Calculated properties

DFT-PBE predicts that the (11$\bar{2}$0) facet of TiNbCN (R3m, #160) (7.7 Å thick layer) (remark: doubtful: it includes the strain energy of another functional's geometry) has a specific surface energy of 3.0 J m-2.